Calculated properties

decomposition of Co(CH₂CHCH₂)(CO)₃* to Co(CH₂CHCH)(CO)₃* + H* over Co/Si-terminated CoSi(100) in the presence of preadsorbed atomic iodine (5.1 atoms/nm²), supercell area of 1.56 nm² by harmonic transition-state theory on rev-vdW-DF2 (remark: this method missed its lab check on clean surfaces' barriers; may be too fast, as any rise to the separated fragments isn't counted) => log10 k_fwd (s⁻¹) at 200 °C -6.7, log10 k_fwd (s⁻¹) at 300 °C -3.7, log10 k_fwd (s⁻¹) at 400 °C -1.6, log10 of the reactive sticking probability at 300 °C, assuming no blocking by the layer -18.0
monoclinic ZrO2 (P21/c), Ge on Zr's site next to Nb on Zr's site, charge -2, spin 1/2, about C1 symmetry, nucleus: O with 3 Zr at 2.12 to 2.31 Å, 1 Nb at 2.18 Å and 1 O at 2.42 Å, 2.18 Å from the atom with the most spin by HSE => isotropic hyperfine parameter a for ¹⁷O 0.28 MHz, A_dip(¹⁷O) (A∥ = A_iso + 2A_dip) -3.67 MHz, ¹⁷O nuclear quadrupole coupling e²Qq/h -1.29 MHz, EFG asymmetry parameter η 0.78, atomic spin population (Voronoi partitioning) 0.032 electrons, atomic p spin population ρp (PAW sphere) 0.007 electrons
aqueous conversion of [Cd(C6H6O7)(H2O)3] (octahedral, singlet, ligand bound by 1 alcohol OH and 2 carboxyl O, protonated at carboxyl O and coordinated alcohol O) to [Cd(C6H6O7)(H2O)6] (capped octahedral, singlet, ligand bound by 1 carboxyl O, protonated at alcohol O and carboxyl O), balanced by liquid water; ligand, in any protonation state: citrate by ωB97M-V/SMD//B3LYP-D4 with 12 explicit outer waters and a learned potential's vibrations (remark: not checked against measurements; unsure by about 10 kJ/mol) => standard-state Gibbs free energy change (25 °C) 29.0 kJ/mol
α-cristobalite SiO2(101) with 4.9 single silanols per nm², band of the bend of OH bonded to Si (mixed with the Si-O stretch of OH bonded to Si; motion of the slab's own bonds; 2 modes per cell) at the reacting site after the step O-Mo(NMe2)3* → O-MoH(NMe2)2* + MeN=CH2 (earlier: Mo(NMe2)4 binds at O-H and loses NMe2 as HNMe2), 1.6 nm² cell by r2SCAN+rVV10 (remark: such values missed their lab check in r2SCAN+rVV10; the product may have lower forms) => lowest harmonic normal-mode frequency within the band 999 cm-1, highest harmonic frequency in the band 1010 cm-1
ferroelectric Pca2_1 Hf₀.₅Zr₀.₅O₂(001) film sandwiched between Ti-terminated TiN(111) electrodes under short-circuit conditions, 8-cation-plane film, ordered alloy, TiN (rock salt) strained in-plane to the film, abrupt interfaces, single domain, P referenced to cubic fluorite, Ta replacing the metal in the electrode's interfacial plane at the top interface, P pointing toward the top interface by PBEsol on r2SCAN+rVV10 geometries (remark: the same calculation in HSE06 missed its lab check) => electron Schottky barrier height with polarization pointing away from the interface 0.78 eV, electron Schottky barrier height with polarization pointing toward the interface 1.11 eV, p-type Schottky barrier with polarisation pointing away from the interface 3.27 eV, hole barrier Φh at the interface with positive bound polarization charge 2.94 eV
addition reaction Nb((CH₃)₃CN)(N(CH₃)₂)3 + BCl₃ → Nb(BCl₂NC(CH₃)₃)(N(CH₃)₂)3Cl in the gas phase by ωB97X-D3(BJ) (remark: a species has a lower, rearranged form) => entropy of reaction at 298 K and 1 bar -204.1 J/(mol K), reaction zero-point energy change ΔE_ZPE 15.2 kJ/mol
LiF(100) slab, ligand transfer F* + SiBr(CH3)3 → Br* + SiF(CH3)3, which hands Br to a top Li atom (originally bonded to 5 F), 1.18 nm² supercell by ωB97M-V//r2SCAN+rVV10 (remark: not checked against measurements; the product has a lower form) => energy of the separated products relative to the separated reactants 1.36 eV, desorption energy (E_des) of the gas-phase product 1.11 eV
reaction Al(CH3CH(CH2)CH3)2I* → Al(CH3CH(CH2)CH3)I* + CH3CH(CH2)CH3* on Al/Cu-terminated θ-CuAl2(101) by optB88-vdW//rev-vdW-DF2 (remark: the same calculation in rev-vdW-DF2 missed its lab check) => Ea from the adsorbed reactant 0.24 eV, transition-state energy referenced to the vapor-phase reactant -1.35 eV
4H-SiC, nearest-neighbor Mg(Si)–C(Si) pair, kk configuration on Si sites, total magnetic moment 1 μ_B for q = -1 and 0 μ_B for q = -2 by HSE06 + one-dimensional multiphonon theory (remark: from an extrapolated curve; other routes probably dominate; such values missed their lab check badly, and real capture can be far faster) => direct multiphonon hole capture cross-section at 300 K, charge state -2 1.3e-17 cm², direct multiphonon hole capture cross-section at 150 K, charge state -2 1.8e-17 cm², direct multiphonon hole capture cross-section at 450 K, charge state -2 1.7e-17 cm², hole trapping coefficient at 300 K via direct multiphonon emission, trap charge state -2 prior to capture 1.2e-10 cm³/s, apparent activation energy Eσ for hole capture at charge -2, from the cross-section near 300 K 0.00 eV
bare Rh(111), band of the bend of SiH bonded to three Rh (2 modes per cell) at the reacting site after the step SiH2Cl* → SiH2* + Cl* (earlier: SiH2Cl2 dissociates at its bond to Cl), 1.0 nm² cell by GGA-PBEsol (remark: such values missed their lab check in r2SCAN+rVV10; the product may have lower forms) => harmonic vibrational frequency (intensity-weighted average) 477 cm-1
a 3-atom Zn cluster on bare TiN(100), lowest form found, unreacted with the surface by RPBE (remark: the same calculation in r2SCAN+rVV10 missed its lab check) => energy per atom relative to the bulk metal 0.62 eV, mean adsorption energy per atom relative to free atoms (positive = exothermic) 0.12 eV
amorphous In-Ga oxide (In:Ga = 1:2), O atom (bonded to 3 In; 2.59 Å from the defect) at an O vacancy holding one H (charge -1; as H on metal; the missing O was bonded to 2 Ga; nearest metals Ga at 1.4 Å, Ga at 1.7 Å, Ga at 2.6 Å, In at 2.9 Å and In at 3.5 Å) by r²SCAN (remark: such values missed their lab check; a learned potential made the glass; metals trap two of the electrons, and in HSE06 such forms are almost never as stable as charge +1) => electric quadrupole coupling constant C_Q of the O-17 nucleus 5.75 MHz, EFG asymmetry parameter η 0.17
isolated Nb adatom at the A-type step (square microfacet) of Ag(111) by r2SCAN+rVV10 (remark: this method missed its lab check on metal adatoms; the adatom is metastable, as it's lower once it enters or rearranges the surface) => ΔE_ads at the bottom of the step, from the free atom (negative for exothermic adsorption) -3.518 eV
the reaction chd* → cyclo[CH2CHCHCHCHCH]* + H* on Mo(110) precovered with 2.7 CH2CHCH2 per nm², 1.12 nm² cell, chd: 1,3-cyclohexadiene by RPBE//rev-vdW-DF2 (remark: the layer rearranges into a higher form than its reference, and a lower one may exist) => ETS(covered) − ETS(clean), both relative to the gas phase 1.12 eV
bimolecular gas-phase exchange ZnCl₂ + SiH₂I₂ → ZnClI + SiH₂ClI by ωB97X-D3(BJ) => Zn-I bond length in the first product (bond formed by the reaction) 2.39 Å, Mayer bond order between the newly bonded Zn and I atoms in the first product 1.20, first product's Hirshfeld charge on zinc 0.49 e, new Si–Cl bond length in the second product 2.04 Å, Mayer bond order between the newly bonded Si and Cl atoms in the second product 1.18, Hirshfeld atomic charge of Si in the second reaction product 0.30 e
indium gallium oxide (amorphous, 1 In per 5 Ga), O atom (bonded to 3 Ga at 1.86 to 1.91 Å), undefected host, quenched structure no. 5 by LAK on r2SCAN geometries (remark: such values missed their lab check; a learned potential made the glass) => electric quadrupole coupling constant C_Q of the O-17 nucleus 5.22 MHz
Ta₃N₅ in the amorphous state, one Ar atom, at one cell's bottleneck, in a ring of 5 Ta and 5 N atoms, centred 1.78 Å from the nearest atom of the undisturbed glass, closest contact Ar to N 2.44 Å by rev-vdW-DF2 on r2SCAN+rVV10 geometries (remark: not checked against measurements; a learned potential made the glass; bonds of the glass change; a lower path may be missing) => energy barrier for permeation from the gas phase to the highest saddle point on the most favourable path through the glass 5.54 eV
bare AlN(10-10), ordered monolayer of the thiol C4H10S (R-SH → RS* + H*, R = butyl, H* on a surface anion), 4.32 molecules per nm², 2 per cell by rev-vdW-DF2 => gauche defect count of the molecular tails 0 per cell, average number of bonds formed with the substrate 1.5 per molecule, average S–Al bond length (molecule–surface) 2.39 Å
elementary step Hf(NH)I₃* → Hf(NH)I₂* + I* at the Hf/N-terminated (100) surface of HfN by r2SCAN+rVV10//rev-vdW-DF2 (remark: this method puts whole depositions too far uphill) => ΔE_rxn (species adsorbed separately) 0.36 eV
single Ir atom adsorbed on the Au(111) surface at a biaxial tensile strain of 1.5% by r2SCAN+rVV10 (remark: functionals disagree on its spin) => energy change on swapping places with a surface atom -1.436 eV
cubic In₂O₃, nearest-neighbor Oᵢ–Si(In) pair, charge +2, C1 symmetry, local vibrational mode: the 4th highest of 5, mostly of atoms other than the defect's O and Si by r²SCAN (remark: may lie within the host's longitudinal optical band) => modal KE fraction (O neighbour, 1.93 Å from defect Si) 0.04, modal KE fraction (O neighbour, 1.74 Å from defect Si) 0.02
bare RuO2(110), ordered monolayer of the phosphonic acid C4H11O3P (R-PO(OH)2 → RPO3H* + H*, R = butyl, H* on a surface anion), 5.1 molecules per nm², 2 per cell by r2SCAN+rVV10 on rev-vdW-DF2 geometries (remark: this kind of calculation missed its lab check; r2SCAN+rVV10's magnetism here may be an artefact; such changes were mostly too negative; not every molecule is bonded to the surface; a proton has passed between the heads, so the equation gives their average form; without spin, though the layer may be magnetic) => change in work function after coating (Δφ) -0.43 eV
cleavage of the Ge–O bond of GeF₃–OSi(OH)₃, a molecular model of germanium silicate, by HF together with H₃O⁺ in water, 3 additional explicit water molecules, 1 M preassociated etchant, associative pathway by ωB97M-V/SMD//B3LYP-D4 (remark: this method missed its lab check) => activation free energy at 25 °C (largest rise from the reactants or any earlier minimum) 38.1 kJ/mol, log10 of the Eyring rate constant per bond (s⁻¹) at 25 °C and 1 M preassociated etchant 6.1
corundum (Al₂O₃), nearest-neighbor Zn(Al)–C(O) pair, charge 0, spin 1/2, about C1 symmetry, nucleus: Al with 6 O at 1.83 to 1.98 Å, 2.89 Å from the atom with the most spin by HSE (remark: this charge is never the stable one) => atomic spin population (Voronoi partitioning) 0.006 electrons, PAW-sphere s spin population of the atom 0.002 electrons, atomic p spin population ρp (PAW sphere) 0.003 electrons, d-projected spin magnetization within the atom's PAW sphere 0.001 electrons
β-Si₃N₄(0001) with 6.0 NH₂/nm² and 6.0 NH/nm², band of the symmetric N-H stretch of hydrogen-bonded NH2 bonded to Si (mixed with the N-H stretch of weakly hydrogen-bonded NH bonded to two Si; one mode per cell) at the reacting site after the step N-H* + N-Hf(NH2)3* → (N)2Hf(NH2)2* + NH3 (earlier: HfCl4 binds at N-H and loses Cl as HCl, then NH3 replaces the grafted group's Cl with NH2, releasing HCl (three times)), 1.5 nm² surface cell by rev-vdW-DF2 (remark: such values missed their lab check in r2SCAN+rVV10; the product may have lower forms) => band position (harmonic approximation) 3311 cm-1
In-Ga-Zn oxide (amorphous, 2:1:3 metal atomic ratio), O atom (bonded to 2 In and 2 Zn; 3.37 Å from the defect) at an O vacancy (charge +2; the missing O was bonded to 2 In and 1 Zn; nearest metals Zn at 2.1 Å, In at 2.4 Å, In at 2.8 Å, Zn at 3.1 Å and Zn at 3.1 Å) by r²SCAN (remark: not checked against measurements; a learned potential made the glass; includes a lasting rearrangement of the glass; without the cell's charged background, about 0.2 eV higher per unit of positive charge; with the core hole its sign may differ) => O 1s binding energy shift without final-state effects, relative to the O average in the defect-free film 0.07 eV, initial-state chemical shift of the O 1s XPS binding energy from the same atom's defect-free value 0.05 eV
gas-phase abstraction Rh(MeCp)(chd) + CH3 → Rh(cyclo[CH2CHCHCHCHCH])(MeCp) + CH4, chd: 1,3-cyclohexadiene by PW6B95-D3(BJ)//ωB97X-D3(BJ) (remark: the same calculation in ωB97M-V missed its lab check on transition metals' reaction enthalpies) => ΔrH(298 K) -105.9 kJ/mol
chlorine-doped 2H-WSe₂ (P63/mmc) at a doping level of 3.2×10²⁰ atoms/cm³ (1% Se-site substitution), bulk layered material, ordered neutral dopants, lattice constants fixed at pristine r2SCAN+rVV10 values, SOC neglected by LAK on r2SCAN+rVV10 geometries (remark: the same calculation in HSE06 missed its lab check) => theoretical doped-minus-undoped band gap difference using the host-like band edges -0.027 eV
antimony in place of an zirconium atom in amorphous Cu₅₀Zr₅₀, mean of the per-site values by PBEsol on r2SCAN geometries (remark: not checked against measurements; a learned potential made the glass; only 1 site gave a value) => formation energy of the substitutional atom, bulk Sb and Zr references -0.56 eV
C (Fd3̄m), point defect Mo(C), charge +1, spin 1/2, about C2v symmetry, nucleus: C with 4 C at 1.54 to 1.56 Å, 2.94 Å from the atom with the most spin, mean of 4 alike by r2SCAN on HSE06 geometries (remark: in a test radical the isotropic part was over 25% off the all-electron value) => isotropic ¹³C hyperfine coupling constant 1.02 MHz, anisotropic ¹³C HFC A_aniso (A∥ = A_iso + 2A_aniso) 0.77 MHz
breaking of the Si-Ge bond in a cluster model of SiGe, Si(GeH₃)₃-GeH₃, on reaction with NH₂O⁻ in the aqueous phase, plus 3 explicit H2O, etchant conc. 1 M, proceeding associatively by LC-ωPBE-D3(BJ)/SMD//B3LYP-D4 (remark: this method missed its lab check; the change with temperature is unreliable; ωB97M-V's barriers for Ge and SiGe are far above those from measured etch rates) => log₁₀(k_TST/s⁻¹) per bond (80 °C, [etchant] = 1 M) -1.6
polar orthorhombic Hf₀.₅Zr₀.₅O₂ (space group Pca2_1) with 3.12% of the cations replaced by Al and 3.12% by P, zero pressure, one Hf₁₅Zr₁₅AlPO₆₄ SQS by HSE06 on r2SCAN+rVV10 geometries (remark: not checked against measurements) => theoretical electronic band gap (counting any defect levels) 5.5 eV